Calculated properties

Compound & System & Functional & Remark & Result \\
\hline
clean Mo(110) & reaction Mo(cht)(CO)3 → Mo(cht)(CO)2* + CO* (Mo(cht)(CO)3 = tricarbonyl(cycloheptatriene)molybdenum) at a full inhibitor layer of aniline (bound by aniline → C6H6N* + ½ H2; 2.6 per nm²), 1.54 nm² periodic slab, gas held at 10 Pa & transition-state theory on rev-vdW-DF2//r2SCAN+rVV10 & not checked against measurements; from a constrained structure, not a true saddle; the top is only an upper limit; the top may be a constrained point on the way into the layer; with estimated vibrations & log10 of the reverse rate constant in s⁻¹ at 250 °C -9.2; log10 of the reaction probability per surface collision at 250 °C -28.0 \\
amorphous SiO$_2$ surface with an OH density of 4.1 nm⁻² & reaction C8H18O3P* + H2O → OctPO3H2 + OH* at a full inhibitor layer of octylphosphonic acid (bound by OctPO3H2 + OH* → PC8H18O3* + H2O; 4.1 per nm²), 1.45 nm² periodic slab, gas held at 10 Pa & transition-state theory on rev-vdW-DF2//r2SCAN+rVV10 & r2SCAN+rVV10 missed its lab check on layers' densities and losses; a higher saddle may lie on the way; no saddle was found; one patch of a glass that a learned potential made; the loss may only thin the layer; the reference surface relaxed to a lower form; the slab has a lower form & log10(r$_{net}$ / s⁻¹) per site at 150 °C, competing reactions neglected -0.4; log10(r$_{net}$ / s⁻¹) per site at 250 °C, competing reactions neglected 1.7; log10(r$_{net}$ / s⁻¹) per site at 350 °C, competing reactions neglected 3.0; log10(r$_{net}$ / s⁻¹) per site at 450 °C, competing reactions neglected 3.4 \\
amorphous MoO$_3$ with an OH density of 4.1 nm⁻², as a model of native Mo oxide & reaction [C2H5O]* + HfCl4 → Cl* + [C2H5O]HfCl3 at a full inhibitor layer of ethanol (bound by EtOH + OH* → C2H5O* + H2O; 3.4 per nm²), less one molecule per cell,, 1.46 nm² periodic slab, gas held at 10 Pa & transition-state theory on optB88-vdW//r2SCAN+rVV10 & not checked against measurements; in the adsorbed product the ligand only bridges to the surface; no saddle was found; one patch of a glass that a learned potential made; other bonds change too; the product can fall back, so it assumes a further step that takes 1 s; the products lie above the transition state; with estimated vibrations & log10(r$_{net}$ / s⁻¹) per site at 150 °C, competing reactions neglected 0.4; log10(r$_{net}$ / s⁻¹) per site at 250 °C, competing reactions neglected 2.4; log10(r$_{net}$ / s⁻¹) per site at 350 °C, competing reactions neglected 3.9 \\
amorphous HfO$_2$ surface with an OH density of 6.7 nm⁻² & reaction O-H* + LaCp3 → O-La(C5H5)2* + CpH (LaCp3 = tris(cyclopentadienyl)lanthanum) at a full inhibitor layer of (dimethylamino)trimethylsilane (bound by SiMe3(NMe2) + H* → SiC3H9* + C2H7N; 2.5 per nm²), less one molecule per cell,, 1.19 nm² surface unit cell & rev-vdW-DF2//r2SCAN+rVV10 & not checked against measurements; one patch of a glass that a learned potential made & apparent activation energy relative to the separated reactants 0.01 eV; ΔE‡ (from the adsorbed state) 1.10 eV; ΔE$_{TS}$, inhibited minus uninhibited surface, each at its best site 0.89 eV; energy change of reaction from isolated reactants to adsorbed products -0.40 eV; energy of the separated products relative to the separated reactants -1.15 eV \\
clean TiN(100) surface & TiI4 adsorbed on a full inhibitor layer of aniline (bound by aniline → C6H6N* + ½ H2; 4.5 per nm²), less one molecule per cell,, 1.78 nm² periodic slab, gas held at 10 Pa & transition-state theory on r2SCAN+rVV10 & not checked against measurements; with estimated vibrations & log10 θ$_{eq}$ of the intact molecule at 400 °C, neglecting reactions -9.1 \\
clean W(110) & reaction Hf(NMe2)4 → C8H23HfN4* + H* (by C-H scission; Hf(NMe2)4 = tetrakis(dimethylamido)hafnium) at a full inhibitor layer of benzoic acid (bound by PhCOOH → C7H5O2* + ½ H2; 2.0 per nm²), 1.48 nm² periodic slab, gas held at 10 Pa & transition-state theory on rev-vdW-DF2//r2SCAN+rVV10 & not checked against measurements; assumes that the H is carried off; with estimated vibrations & log10(r$_{net}$ / s⁻¹) per site at 150 °C, competing reactions neglected -7.0; log10(r$_{net}$ / s⁻¹) per site at 250 °C, competing reactions neglected -6.9; log10(r$_{net}$ / s⁻¹) per site at 350 °C, competing reactions neglected -6.9 \\
amorphous TiO2 with 4.1 OH per nm² & reaction O-H* + TiCl4 → O-TiCl3* + HCl at a full inhibitor layer of (dimethylamino)trimethylsilane (bound by SiMe3(NMe2) + H* → SiC3H9* + C2H7N; 3.4 per nm²), less one molecule per cell,, 1.46 nm² cell, gas at 10 Pa & transition-state theory on rev-vdW-DF2//r2SCAN+rVV10 & not checked against measurements; one patch of a glass that a learned potential made; with estimated vibrations & Arrhenius parameter E$_a$ for the rate constant from the adsorbed state at 250 °C 0.65 eV; log10 of the surface reaction rate constant relative to the adsorbed state, k in s⁻¹, T = 250 °C 6.8; log10 of the reverse rate constant in s⁻¹ at 250 °C 6.9; log10 of the reaction probability per surface collision at 250 °C -4.6 \\
clean Cu(111) & (2,4-dimethylpentadienyl)(ethylcyclopentadienyl)ruthenium adsorbed on a full inhibitor layer of acetylacetone (enol) (bound by Hacac → C5H7O2* + ½ H2; 2.7 per nm²), less one molecule per cell,, 1.48 nm² periodic slab, gas held at 10 Pa & transition-state theory on optB88-vdW//r2SCAN+rVV10 & not checked against measurements; with estimated vibrations & log10 θ$_{eq}$ of the intact molecule at 250 °C, neglecting reactions -3.3 \\
amorphous Si3N4 with 4.3 F and 4.3 NH per nm² & tricarbonyl(2,3-dimethylbutadiene)ruthenium adsorbed, 1.16 nm² cell & r2SCAN+rVV10 & not checked against measurements; one patch of a glass that a learned potential made; the slab has a lower form & energy of molecular adsorption, with negative values meaning bound -0.80 eV \\
clean Ru(0001) & reaction Ru(acac)2(CO)2 → Ru(acac)2(CO)* + CO* (Ru(acac)2(CO)2 = bis(acetylacetonato)dicarbonylruthenium) at a full inhibitor layer of bis(dimethylamino)dimethylsilane (bound by SiMe2(NMe2)2 → SiC6H17N2* + ½ H2; 1.9 per nm²), 1.57 nm² periodic slab, gas held at 10 Pa & transition-state theory on rev-vdW-DF2//r2SCAN+rVV10 & not checked against measurements; from a constrained structure, not a true saddle; the inhibitors move aside, over an unknown barrier; the top may be a constrained point on the way into the layer; the top may be too high; with estimated vibrations & log10(r$_{net}$ / s⁻¹) per site at 150 °C, competing reactions neglected -19.0; log10(r$_{net}$ / s⁻¹) per site at 250 °C, competing reactions neglected -16.0; log10(r$_{net}$ / s⁻¹) per site at 350 °C, competing reactions neglected -14.3 \\
clean NiAl(110) surface & bis(ethylcyclopentadienyl)ruthenium adsorbed on a full inhibitor layer of aniline (bound by aniline → C6H6N* + ½ H2; 4.3 per nm²), 0.92 nm² periodic slab, gas held at 10 Pa & transition-state theory on r2SCAN+rVV10 & not checked against measurements; with estimated vibrations & log10 θ$_{eq}$ of the intact molecule at 250 °C, neglecting reactions -7.9 \\
2×1 reconstruction of Si(100) with one NH$_2$ and one H coadsorbed on each dimer and NH$_2$ at the same end of every dimer in a row & reaction Si-H* + Hf(MeCp)2Me(OMe) → Si-Hf(MeCp)2(OMe)* + CH4 (Hf(MeCp)2Me(OMe) = methoxo(methyl)bis(methylcyclopentadienyl)hafnium), 1.18 nm² periodic slab, gas held at 10 Pa & transition-state theory on rev-vdW-DF2//r2SCAN+rVV10 & this method missed its lab check on sticking probabilities; crowded by its periodic images; with estimated vibrations & log10(r$_{net}$ / s⁻¹) per site at 150 °C, competing reactions neglected -12.9; log10(r$_{net}$ / s⁻¹) per site at 250 °C, competing reactions neglected -11.3; log10(r$_{net}$ / s⁻¹) per site at 350 °C, competing reactions neglected -10.1; log10(r$_{net}$ / s⁻¹) per site at 450 °C, competing reactions neglected -9.3 \\
a-Al$_2$O$_3$/O-Co(C$_5$H$_5$)* with 7.2 OH nm⁻², formed via O-H* + CoCp2 → O-Co(C$_5$H$_5$)* + CpH & reaction Co(C5H5)* + H2 → CoH* + CpH, 1.11 nm² surface unit cell & HSE06-D3(BJ)//r2SCAN+rVV10 & not checked against measurements; its electronic state is in doubt; one patch of a glass that a learned potential made; the precursor's own reaction is doubtful; the reference surface isn't in its lowest form; the reference surface relaxed to a lower form; the slab has a lower form; the surface rearranged as it relaxed & energy change of reaction from isolated reactants to adsorbed products 1.05 eV; energy of the separated products relative to the separated reactants 0.95 eV; E$_{des}$ of the gaseous product -0.10 eV \\
bare Co(0001) & reaction [C3H9O3Si]* + HfCl4 → Cl* + [C3H9O3Si]HfCl3* at a full inhibitor layer of trimethoxy(propyl)silane (bound by Si(nPr)(OMe)3 → SiC6H15O3* + ½ H2; 1.4 per nm²), less one molecule per cell,, 1.47 nm² cell, gas at 10 Pa & transition-state theory on optB88-vdW//r2SCAN+rVV10 & not checked against measurements; a higher saddle may lie on the way; from a constrained structure, not a true saddle; with estimated vibrations & log10(r$_{net}$ / s⁻¹) per site at 150 °C, competing reactions neglected 4.1; log10(r$_{net}$ / s⁻¹) per site at 250 °C, competing reactions neglected 3.9; log10(r$_{net}$ / s⁻¹) per site at 350 °C, competing reactions neglected 3.7 \\
clean Pt(111) & (cyclopentadienyl)tris(dimethylamido)hafnium adsorbed, 1.07 nm² surface unit cell & transition-state theory on r2SCAN+rVV10 & its electronic state is in doubt & Arrhenius desorption activation energy of the intact molecule at 250 °C 3.25 eV; base-10 logarithm of the Arrhenius A factor for non-dissociative desorption in s⁻¹ at 250 °C 23.4; base-10 logarithm of the rate constant for desorption of the intact molecule in s⁻¹ at 150 °C -15.3; base-10 logarithm of the rate constant for desorption of the intact molecule in s⁻¹ at 250 °C -7.9; base-10 logarithm of the rate constant for desorption of the intact molecule in s⁻¹ at 350 °C -2.9; base-10 logarithm of the rate constant for desorption of the intact molecule in s⁻¹ at 450 °C 0.7 \\
bare TiC(100) & reaction RuCp2 → Ru(C5H5)* + C5H5* (RuCp2 = bis(cyclopentadienyl)ruthenium), 1.21 nm² cell, gas at 10 Pa & transition-state theory on optB88-vdW//r2SCAN+rVV10 & r2SCAN+rVV10 missed its lab check on sticking probabilities; a lower path may exist; a structure isn't fully relaxed; the path was followed in a higher electronic state; with estimated vibrations & log10(r$_{net}$ / s⁻¹) per site at 150 °C, competing reactions neglected -15.4; log10(r$_{net}$ / s⁻¹) per site at 250 °C, competing reactions neglected -12.5; log10(r$_{net}$ / s⁻¹) per site at 350 °C, competing reactions neglected -10.4; log10(r$_{net}$ / s⁻¹) per site at 450 °C, competing reactions neglected -9.0 \\